Computed values

Q: What does RPBE//r²SCAN+rVV10 give for the removal of one surface atom as GeCl2(g) on Ge(100)-(2×1), with one H on each dimer atom, after replacing 1.6 H per nm² by Cl (1.28 nm² cell) (remark: not checked against measurements; an upper bound)?
A: The removal energy at the easiest site found, with any ligands taken from the surface is 3.20 eV.

Task: estimate the r²SCAN+rVV10 result for the removal of one surface atom as AgO(g) on initially bare Ag(111), after adsorbing 27.8 O per nm² (0.86 nm² cell) (remark: not checked against measurements; a rebuilt layer, which a real surface needn't reach; an upper bound; the slab may be too thin).
Answer: removal energy at the easiest site found, with any ligands taken from the surface 4.78 eV

Task: estimate the HSE06//r²SCAN+rVV10 result for the removal of one surface atom as SiF4(g) on initially bare 4H-SiC(11-20), after adsorbing 11.2 F per nm² (1.07 nm² cell) (remark: not checked against measurements; a rebuilt layer, which a real surface needn't reach; an upper bound).
Answer: removal energy at the easiest site found, with any ligands taken from the surface 2.82 eV

Task: estimate the r²SCAN+rVV10 result for the removal of one surface atom as Ir(g) on clean Ir(100) surface after uptake of 0.9 O atoms/nm² (periodic surface cell, 1.18 nm² in area) (remark: not checked against measurements; an upper bound).
Answer: removal energy at the easiest site found, with any ligands taken from the surface 8.76 eV